Computed values

## monoclinic yttrium niobate (YNbO₄) (P2₁/c, No. 14)
SevenNet-l3i5 (machine-learned potential) results
formation energy from the elements: -3.00 eV atom⁻¹

## L12 Au₃Pd (Pm-3m, No. 221)
PBEsol results
average volume per atom: 16.3 Å³ per atom

## cubic GaMn₃ (Fm-3m, No. 225), -0.5% biaxial strain in the (001) plane
PBE results
remark: not the ground state; doubtful
DOS near E_F (about ±0.2 eV): 1.069 states/eV per atom
near-E_F spin polarization: -26.80 %

## monoclinic TiSi₂O₆ (C2, No. 5), +0.75% biaxial strain in the (001) plane
r2SCAN+D3(BJ) results
ΔE vs. the undeformed cell: 0.318 meV per atom
mean in-plane stress (negative in compression): 0.489 GPa

## monoclinic Pb₇S₅Te₂ (C2/m, No. 12)
HSE06@PBE results
calculated direct gap E_g,dir: 0.580 eV

## Li3Co2CuO6 (C2/m)
PBEsol results
largest atomic spin magnetic moment: 0.709 μB

## trigonal Zn₂SeTe (P3m1, No. 156), +4.5% shear strain between [1-100] and [0001]
Stillinger-Weber (force field) results
lowest optical-branch frequency at the BZ center (negative for an imaginary mode): 75.58 cm^-1

## MnFePtCo (Pmmm)
PBEsol results
largest atomic spin magnetic moment: 2.710 μB